Simulation summary

Formula & Symmetry & Method & Remark & Result \\
\hline
NaSrAcCl6 & P42nm & r²SCAN+rVV10 & - & absolute value of the nuclear quadrupole coupling constant of strontium 19.4 MHz; highest Sr NQR frequency 3.17 MHz; electric field gradient V$_{zz}$ at Ac 15.1 ×10²¹ V/m²; electric field gradient asymmetry η at the actinium nucleus 0.75 \\
Ag$_{3}$NSeO$_{3}$ & R3c & r²SCAN shifted to the HSE06 gap & - & computed absorption onset energy minus bandgap 0.41 eV; direct absorption edge (α = 10 μm⁻¹) 3.69 eV; direct absorption coefficient at 589 nm 0.62 per μm; η$_{max}$ of an ideal 0.5 μm thick solar cell (direct transitions only) 15.1 % \\
ordered ZnGa$_{2.5}$Al$_{2.5}$ & C2/m & DFT-r2SCAN & - & real part of the dielectric function at 633 nm -42; imaginary part of the dielectric function at 633 nm 31 \\
Rh$_{3}$PtB & C2/m & DFT-r2SCAN & - & Rh–B nearest-neighbor distance 2.05 Å; Rh–Pt nearest-neighbor distance 2.73 Å \\
CH$_{4}$BaN$_{6}$O$_{4}$ & P$\bar{1}$ & DFT-HSE06 & - & computed direct band gap 4.27 eV; computed band gap in the presence of spin-orbit coupling 4.27 eV \\
Li$_{4}$Ca$_{5}$Pt$_{4}$ & I4/m & DFT-r2SCAN & - & bare intraband plasma frequency ħω_p 2.66 eV; lowest bare plasma energy over all polarisations 2.46 eV; first (lowest) plasmon energy 7.48 eV; −ε$_{1}$/ε$_{2}$ at 633 nm 0.47; opaque-surface solar absorptance α$_{sol}$ 44 %; daylight transmittance of a 10 nm film 43 % \\
C$_{15}$H$_{12}$N$_{2}$O$_{3}$ & P2$_{1}$ & r²SCAN+rVV10 & - & average net Bader charge per C atom 0.33 e; average net Bader charge per H atom 0.07 e; average net Bader charge per O atom -1.13 e; average net Bader charge per N atom -1.21 e \\
Ag$_{3}$AmSe$_{3}$ & R$\bar{3}$ & DFT-r2SCAN & - & Ag 4d orbital occupancy per atom 9.8; Ag 4d-band center vs. E$_{F}$ (occupied states) -3.96 eV; Am 6d orbital occupancy per atom 2.0; Am 5f orbital occupancy per atom 6.6; Am 5f-band center vs. E$_{F}$ (occupied states) -0.66 eV; Se 4p orbital occupancy per atom 4.7 \\
Hf$_{5}$Fe$_{4}$Pt & P4/mmm & DFT-r2SCAN & - & Hf 5d PDOS at E$_{F}$ (states/eV/Hf atom) 0.38; Fe 3d PDOS at E$_{F}$ (states/eV/Fe atom) 0.34; Pt 5d PDOS at E$_{F}$ (states/eV/Pt atom) 0.24 \\
Fe$_{2}$PdBr$_{8}$ & C2/m & r²SCAN+U+rVV10 & - & electric field gradient V$_{zz}$ at Fe 6.64 ×10²¹ V/m²; electric field gradient asymmetry η at the iron nucleus 0.72 \\
FeCoP$_{2}$ & P2$_{1}$/m & DFT-r2SCAN & - & average net Bader charge per Fe atom 0.34 e; average net Bader charge per Co atom 0.23 e; average net Bader charge per P atom -0.29 e \\
CrCoP & P$\bar{6}$2m & DFT-r2SCAN & - & electric field gradient V$_{zz}$ at Cr -1.08 ×10²¹ V/m²; electric field gradient asymmetry η at the chromium nucleus 0.74; absolute value of the nuclear quadrupole coupling constant of chromium 3.92 MHz; highest Cr NQR frequency 2.13 MHz; electric field gradient V$_{zz}$ at Co 2.31 ×10²¹ V/m²; electric field gradient asymmetry η at the cobalt nucleus 0.21 \\
CmHSe & P-6m2 & r²SCAN shifted to the HSE06 gap & - & ordinary index n$_{o}$ at 589 nm (E ⊥ c) 2.97; refractive index along the c axis at 589 nm 2.99 \\
V$_{2}$RuGe & P2$_{1}$/m & DFT-r2SCAN & - & electric field gradient V$_{zz}$ at Ru -5.64 ×10²¹ V/m²; electric field gradient asymmetry η at the ruthenium nucleus 0.69; absolute value of the nuclear quadrupole coupling constant of ruthenium 62.7 MHz; highest Ru NQR frequency 17.5 MHz; electric field gradient V$_{zz}$ at Ge -3.02 ×10²¹ V/m²; electric field gradient asymmetry η at the germanium nucleus 0.71 \\
CmTiO$_{3}$Cl & C2/m & DFT-r2SCAN & - & Ti–O nearest-neighbor distance 1.85 Å; shortest Cm–O bond length 2.23 Å; shortest Cm–Cl bond length 2.96 Å \\
Ti$_{2}$Rh$_{9}$Cu & P4/mmm & DFT-r2SCAN & metallic, and in good metals electrons carry most of the heat & bulk-to-shear modulus ratio 2.01; longitudinal sound velocity 6.15 km/s; S-wave velocity V$_{S}$ 3.36 km/s; average sound velocity 3.75 km/s; T$_{Debye}$ 466 K; κ$_{L}$,min 1.2 W/m·K \\